## IrCo5 [Amm2], at 6 GPa
PBEsol results
net magnetization: 1.32 μ_B/atom

## orthorhombic Cr2SbBr2I [#25]
LDA results
remark: doubtful: the k-mesh, or the interpolation on it, may be too coarse
net magnetization: 1.10 μ_B/atom

## hexagonal NiPd [#187]
PBE results
net magnetization: 0.56 μ_B/atom

## rhombohedral TiPS3 [#148], under biaxial strain of +2% in the (0001) plane
r²SCAN+rVV10 results
net magnetization: 0.20 μ_B/atom

## rhombohedral Cr2S3 [#148]
PBEsol results
net magnetization: 0.00 μ_B/atom

## trigonal ZnMn2Te3 [#164], uniaxial ε_[0001] = -1.5%, ε⊥ = 0
PBEsol results
net magnetization: 1.34 μ_B/atom

## CoGa2O4 [Fd-3m]
PBEsol results
net magnetization: 0.00 μ_B/atom

## trigonal NbReTe4 [#156], at a pressure of 1.5 GPa
rev-vdW-DF2 results
net magnetization: 0.11 μ_B/atom

## trigonal ReV2NbS8 [#156]
PBE+D3(BJ) results
remark: doubtful
net magnetization: 0.16 μ_B/atom

## tetragonal Ni2FeCo [#99], under uniaxial strain of -1% in the [001] direction
PBE results
net magnetization: 1.37 μ_B/atom

## monoclinic CuMg5O6 [#10]
PBE results
net magnetization: 0.08 μ_B/atom

## MgCrSi [C2]
PBEsol results
net magnetization: 0.16 μ_B/atom

## monoclinic Ni2Cl3Br [#12], under biaxial strain of +3% in the (001) plane
rev-vdW-DF2 results
net magnetization: 0.67 μ_B/atom

## tetragonal MnNb2C2 [#127]
PBE results
net magnetization: 0.30 μ_B/atom

## VTe2, 2D slab
WC results
remark: doubtful
net magnetization: 0.13 μ_B/atom

## tetragonal Pd6PtFe7 [#123]
PBE results
net magnetization: 1.63 μ_B/atom

## CdMnCl4, 2D slab, fixed MgCdCl4 cell
LDA+U results
net magnetization: 0.83 μ_B/atom

## monoclinic SnMnLa2O6 [#12], uniaxial ε_[100] = +2%, ε⊥ = 0
PBEsol results
net magnetization: 0.50 μ_B/atom

## trigonal FeCdTlF6 [#163]
PBE+U results
net magnetization: 0.00 μ_B/atom

## trigonal SnReSrBaO6 [#156], fixed BaSrMnSnO6 cell
PBE results
net magnetization: 0.30 μ_B/atom

## tetragonal Ni3Co4Mn [#115], under uniaxial strain of +2% in the [001] direction
LDA results
net magnetization: 1.35 μ_B/atom

## cubic AlRuMnTa [#216]
PBE results
net magnetization: 0.23 μ_B/atom

## AlCo [Pm-3m], on the lattice of HfCo
r²SCAN results
net magnetization: 0.59 μ_B/atom

## Fe2SSe [P21/m], -1% uniaxial strain along [100]
PBEsol results
net magnetization: 0.01 μ_B/atom